First-principles data

r2SCAN+rVV10 run on Cd₃Ga₂GeO₈ (Cm), neutral Cd vacancy (site 3 of 3), 28-atom simulation cell, with respect to the elemental phases finished: defect formation energy = 5.8 eV